* BaSrCuAsO in Pm, Pm order with 64% unlike pairs: HSE06 (remark: doubtful: a label or description may not fit the structure that was computed) configurational energy relative to the ordered Pm structure containing 57% unlike pairs 5.141 meV/atom
* KCdFBrCl in Pm, Pm order with 43% unlike pairs: PET-MAD-S 1.6 (machine-learned potential) configurational energy relative to the ordered Pm structure containing 57% unlike pairs 1.894 meV/atom